formula & case & functional & remark & result \\
\hline
amorphous In-Ga-Zn oxide (In:Ga:Zn = 4:1:1) & O atom (bonded to 4 In at 2.15 to 2.30 Å), defect-free, quenched sample 7 & r2SCAN with semicore states & such values missed their lab check; a learned potential made the glass & electric quadrupole coupling constant C_Q of the O-17 nucleus -2.54 MHz \\
amorphous InGaO_x (In/Ga = 1/5) & O atom (bonded to 1 In and 2 Ga at 1.81 to 2.20 Å), melt-quench model no. 6, without defects & LAK on r2SCAN geometries & such values missed their lab check; a learned potential made the glass & electric quadrupole coupling constant C_Q of the O-17 nucleus 4.90 MHz \\
amorphous InZnO_x (In/Zn = 2/1) & O atom (bonded to 4 In; 3.79 Å from the defect) at interstitial H (charge +1; as a hydroxyl; nearest metals In at 2.6 Å, In at 2.6 Å, In at 2.6 Å, In at 2.7 Å and Zn at 2.8 Å) & LAK on r2SCAN geometries & such values missed their lab check; a learned potential made the glass; includes a lasting rearrangement of the glass & electric quadrupole coupling constant C_Q of the O-17 nucleus -2.96 MHz \\
amorphous InGaO_x (In/Ga = 1/1) & O atom (bonded to 2 In and 1 Ga; to 2 In and 2 Ga without the defect; 3.01 Å from the defect) at interstitial H (charge +1; as a hydroxyl; nearest metals In at 2.5 Å, Ga at 2.7 Å, In at 2.7 Å, In at 2.8 Å and Ga at 2.9 Å) & r²SCAN & such values missed their lab check; a learned potential made the glass & electric quadrupole coupling constant C_Q of the O-17 nucleus 2.95 MHz; electric-field-gradient (EFG) asymmetry η 0.35 \\
amorphous mixed oxide of indium, gallium and zinc in the atomic proportions 1:2:1 & O atom (bonded to 1 In and 2 Ga at 1.88 to 2.15 Å), melt-quench model no. 8, without defects & r2SCAN with semicore states & such values missed their lab check; a learned potential made the glass & electric quadrupole coupling constant C_Q of the O-17 nucleus -4.16 MHz \\
amorphous mixed oxide of indium, gallium and zinc in the atomic proportions 1:3:2 & O atom (bonded to 2 Ga and 1 Zn; 2.82 Å from the defect) at interstitial H (charge +1; as a hydroxyl; nearest metals Ga at 2.3 Å, Zn at 2.4 Å, Zn at 2.4 Å, Ga at 2.7 Å and Zn at 2.7 Å) & LAK on r2SCAN geometries & such values missed their lab check; a learned potential made the glass & electric quadrupole coupling constant C_Q of the O-17 nucleus 3.90 MHz \\
amorphous mixed oxide of indium, gallium and zinc in the atomic proportions 1:1:2 & O atom (bonded to 2 In, 1 Ga and 1 Zn; 3.89 Å from the defect) at an O vacancy (charge 0; the missing O was bonded to 1 In and 2 Zn; nearest metals Zn at 1.9 Å, Zn at 2.0 Å, Ga at 2.7 Å, In at 2.7 Å and Zn at 3.5 Å) & HSE06 on r2SCAN geometries & such values missed their lab check; a learned potential made the glass & electric quadrupole coupling constant C_Q of the O-17 nucleus -1.94 MHz \\
amorphous GaZnO_x (Ga/Zn = 1/2) & O atom (neighbours Ga at 1.87 Å (which has 4 O), Zn at 1.90 Å (4 O), Zn at 2.03 Å (4 O); 3.64 Å from the defect) at an O vacancy (charge 0; the missing O was bonded to 1 Ga and 2 Zn; nearest metals Zn at 1.3 Å, Ga at 1.6 Å, Zn at 2.2 Å, Zn at 3.4 Å and Ga at 3.4 Å) & LAK on r2SCAN geometries & such values missed their lab check; a learned potential made the glass & electric quadrupole coupling constant C_Q of the O-17 nucleus 4.14 MHz; electric-field-gradient (EFG) asymmetry η 0.50 \\
amorphous GaZnO_x (Ga/Zn = 1/5) & O atom (bonded to 1 Ga and 2 Zn; 2.65 Å from the defect) at an O vacancy holding one H (charge +1; as H on metal; the missing O was bonded to 1 Ga and 3 Zn; nearest metals Zn at 1.7 Å, Zn at 2.1 Å, Zn at 2.2 Å, Ga at 3.0 Å and Zn at 3.4 Å) & HSE06 on r2SCAN geometries & such values missed their lab check; a learned potential made the glass & electric quadrupole coupling constant C_Q of the O-17 nucleus 4.61 MHz \\
amorphous InZnO_x (In/Zn = 5/1) & O atom (bonded to 2 In and 2 Zn; 2.98 Å from the defect) at interstitial H (charge -1; as H on metal; nearest metals In at 1.8 Å, In at 2.3 Å, In at 2.5 Å, In at 3.1 Å and In at 3.1 Å) & HSE06 on r2SCAN geometries & such values missed their lab check; a learned potential made the glass; usually not the lowest form at this charge; includes a lasting rearrangement of the glass; the sign means little, as η is near 1 & electric quadrupole coupling constant C_Q of the O-17 nucleus -2.77 MHz \\
amorphous InZnO_x (In/Zn = 1/2) & O atom (bonded to 1 In and 3 Zn; 2.92 Å from the defect) at interstitial H (charge -1; as a hydroxyl; nearest metals Zn at 2.5 Å, Zn at 2.5 Å, In at 2.7 Å, In at 2.9 Å and Zn at 3.0 Å) & LAK on r2SCAN geometries & such values missed their lab check; a learned potential made the glass; it may ionize in a larger cell; metals trap two of the electrons, and in HSE06 such forms are almost never as stable as charge +1; includes a lasting rearrangement of the glass & electric quadrupole coupling constant C_Q of the O-17 nucleus 2.98 MHz \\
amorphous mixed oxide of indium, gallium and zinc in the atomic proportions 2:3:1 & O atom (bonded to 2 In and 1 Ga; 3.66 Å from the defect) at an O vacancy (charge 0; the missing O was bonded to 2 In and 2 Ga; nearest metals In at 1.9 Å, Ga at 1.9 Å, Ga at 2.4 Å, In at 2.4 Å and In at 3.6 Å) & LAK on r2SCAN geometries & such values missed their lab check; a learned potential made the glass & electric quadrupole coupling constant C_Q of the O-17 nucleus 5.96 MHz \\
amorphous In-Ga-Zn oxide (In:Ga:Zn = 2:1:2) & O atom (bonded to 1 In, 1 Ga and 1 Zn; 2.91 Å from the defect) at interstitial H (charge -1; as H on metal; nearest metals Ga at 1.7 Å, In at 1.8 Å, Zn at 3.0 Å, In at 3.0 Å and Zn at 3.1 Å) & LAK on r2SCAN geometries & such values missed their lab check; a learned potential made the glass; usually not the lowest form at this charge; includes a lasting rearrangement of the glass & electric quadrupole coupling constant C_Q of the O-17 nucleus 5.11 MHz \\
amorphous InGaO_x (In/Ga = 1/2) & O atom (bonded to 1 In and 2 Ga at 1.88 to 2.18 Å), melt-quench model no. 4, without defects & r2SCAN with semicore states & such values missed their lab check; a learned potential made the glass & electric quadrupole coupling constant C_Q of the O-17 nucleus 5.72 MHz \\
amorphous mixed oxide of indium, gallium and zinc in the atomic proportions 1:1:4 & O atom (bonded to 4 Zn at 1.92 to 2.13 Å), melt-quench model no. 5, without defects & r2SCAN with semicore states & such values missed their lab check; a learned potential made the glass & electric quadrupole coupling constant C_Q of the O-17 nucleus 2.22 MHz \\
am-In$_2$O$_3$ & O atom (bonded to 3 In; 2.72 Å from the defect) at an O vacancy holding two H (charge 0; as two H on metals; the missing O was bonded to 4 In; nearest metals In at 2.0 Å, In at 2.2 Å, In at 2.3 Å, In at 2.4 Å and In at 3.3 Å) & HSE06 on r2SCAN geometries & such values missed their lab check; a learned potential made the glass & electric quadrupole coupling constant C_Q of the O-17 nucleus 5.70 MHz \\
amorphous In-Ga-Zn oxide (In:Ga:Zn = 2:1:3) & O atom (bonded to 1 In, 1 Ga and 1 Zn; 2.69 Å from the defect) at interstitial H (charge -1; as H on metal; nearest metals Zn at 1.7 Å, Zn at 1.9 Å, Zn at 2.5 Å, Zn at 2.8 Å and Zn at 3.1 Å) & LAK on r2SCAN geometries & such values missed their lab check; a learned potential made the glass; usually not the lowest form at this charge; includes a lasting rearrangement of the glass & electric quadrupole coupling constant C_Q of the O-17 nucleus 4.06 MHz \\
amorphous In-Ga-Zn oxide (In:Ga:Zn = 1:4:1) & O atom (bonded to 1 In and 2 Ga; 2.36 Å from the defect) at an O vacancy (charge 0; the missing O was bonded to 2 Ga and 1 Zn; nearest metals Ga at 1.5 Å, Ga at 1.6 Å, Zn at 2.7 Å, Ga at 3.0 Å and Ga at 3.5 Å) & HSE06 on r2SCAN geometries & such values missed their lab check; a learned potential made the glass & electric quadrupole coupling constant C_Q of the O-17 nucleus 5.61 MHz \\
amorphous InZnO_x (In/Zn = 1/3) & O atom (bonded to 1 In and 3 Zn; 3.40 Å from the defect) at an O vacancy with one H 3.0 Å away (charge -1; as H on metal; the missing O was bonded to 1 In and 3 Zn; the metals nearest to the vacant site are Zn at 1.4 Å, Zn at 1.5 Å, In at 2.1 Å, Zn at 2.5 Å and Zn at 3.2 Å) & HSE06 on r2SCAN geometries & such values missed their lab check; a learned potential made the glass; it may ionize in a larger cell; metals trap two of the electrons, and in HSE06 such forms are almost never as stable as charge +1 & electric quadrupole coupling constant C_Q of the O-17 nucleus -1.47 MHz \\
amorphous GaZnO_x (Ga/Zn = 5/1) & O atom (bonded to 2 Ga and 1 Zn; 2.86 Å from the defect) at interstitial H (charge -1; as a hydroxyl; nearest metals Ga at 2.3 Å, Ga at 2.4 Å, Ga at 2.4 Å, Zn at 2.7 Å and Ga at 3.1 Å) & r²SCAN & such values missed their lab check; a learned potential made the glass; metals trap two of the electrons; includes a lasting rearrangement of the glass & electric quadrupole coupling constant C_Q of the O-17 nucleus 5.37 MHz; electric-field-gradient (EFG) asymmetry η 0.81 \\
amorphous InGaO_x (In/Ga = 3/1) & O atom (bonded to 3 In; to 3 In and 1 Ga without the defect; 2.90 Å from the defect) at an O vacancy (charge 0; the missing O was bonded to 4 In; nearest metals In at 1.7 Å, In at 2.3 Å, In at 2.6 Å, In at 2.7 Å and Ga at 2.9 Å) & HSE06 on r2SCAN geometries & such values missed their lab check; a learned potential made the glass; it may ionize in a larger cell & electric quadrupole coupling constant C_Q of the O-17 nucleus -3.45 MHz \\
amorphous mixed oxide of indium, gallium and zinc in the atomic proportions 5:1:6 & O atom (bonded to 2 In and 2 Zn; 2.81 Å from the defect) at an O vacancy holding one H (charge -1; as H on metal; the missing O was bonded to 2 In and 2 Zn; nearest metals Zn at 1.8 Å, In at 1.9 Å, In at 1.9 Å, Zn at 2.5 Å and Zn at 3.1 Å) & HSE06 on r2SCAN geometries & such values missed their lab check; a learned potential made the glass; the structure isn't a minimum in HSE06; metals trap two of the electrons, and in HSE06 such forms are almost never as stable as charge +1 & electric quadrupole coupling constant C_Q of the O-17 nucleus 1.86 MHz \\
amorphous In-Ga oxide (In:Ga = 2:1) & O atom (bonded to 3 In and 1 Ga at 2.01 to 2.37 Å), defect-free, quenched sample 4 & r2SCAN with semicore states & such values missed their lab check; a learned potential made the glass & electric quadrupole coupling constant C_Q of the O-17 nucleus 2.00 MHz \\
amorphous mixed oxide of indium, gallium and zinc in the atomic proportions 3:1:1 & O atom (bonded to 2 In and 1 Ga; 2.53 Å from the defect) at an O vacancy holding one H (charge +1; as H on metal; the missing O was bonded to 2 In and 1 Ga; nearest metals Ga at 1.8 Å, In at 2.1 Å, In at 2.6 Å, In at 3.2 Å and In at 3.7 Å) & LAK on r2SCAN geometries & such values missed their lab check; a learned potential made the glass & electric quadrupole coupling constant C_Q of the O-17 nucleus 4.18 MHz \\